DFT results

BaPI in Cc
functional: PET-OMat-S (machine-learned potential)
bulk modulus: 26 GPa

Na6ZnSn2 in C2/m, -1.6% biaxial strain in the (010) plane
functional: r2SCAN
longest distance from Zn to its first shell of neighbours: 2.550 Å
strain normal to the (010) plane: 0.540 %

InGaAl2N4 in P3m1
functional: optB86b-vdW
hole mass (harmonic mean over directions): 0.762 m_e

HfTi3O8 in C2/m, +3.6% shear strain between [001] and [010]
functional: HSE06
computed smallest direct gap: 3.396 eV

PbYPI2 in P-6m2, hexagonal
functional: PBE+D3(BJ)
lowest optical phonon at the zone centre (negative if imaginary): -95.27 cm⁻¹

GaP, using the GaAs cell parameters
functional: PET-OMat-S+D3(BJ) (machine-learned potential)
shear modulus (Hill average): 44.25 GPa
Young's modulus (Hill average): 98.64 GPa
elastic constant C11: 87.79 GPa
elastic constant C12: 20.09 GPa
elastic constant C44: 52.94 GPa
Poisson's ratio (Hill average): 0.115
expt.: GaP (zincblende, F-43m): C11 141.2 GPa (single crystal, 300 K, n-type, 1-8e16 cm-3); unstrained GaP (F-43m): shear modulus 56.5 GPa, Young's modulus 140 GPa, C44 70.33 GPa (single crystal, 300 K), Poisson's ratio 0.31 (single crystal); unstrained GaP (cubic, F-43m): C12 62.5 GPa (single crystal)

Ti2NbHfO8 in Cm, monoclinic
functional: SevenNet-l3i5 (machine-learned potential)
remark: without LO-TO splitting
highest zone-center phonon: 788 cm⁻¹

SnHfSe4 in P-3m1, trigonal, (0001)-plane biaxial strain: +1.6%, cell clamped out of plane
functional: optB88-vdW
computed smallest direct gap: 1.078 eV

TaSiC2 in R3m
functional: PW91
remark: doubtful: it includes the strain energy of another functional's geometry
formation energy: 0.05 eV per atom

MoWN2 in P-3m1, trigonal, under +1.8% shear between [0001] and [11-20]
functional: PBEsol
density of states within about 0.2 eV of the Fermi level: 0.432 states/eV per atom
mean Fermi velocity: 7.443 10⁵ m/s
energy relative to the unstrained cell: 2.994 meV/atom
shear stress: 5.405 GPa

AgH4AsO4 in P2/m
functional: MACE-MPA-0+D3(BJ) (machine-learned potential)
volume: 10.2 Å³ per atom

CsCl-type LiAu in Pm-3m
functional: AM05
density of states within about 0.2 eV of the Fermi level: 0.244 states/eV per atom
mean Fermi velocity: 11.31 10⁵ m/s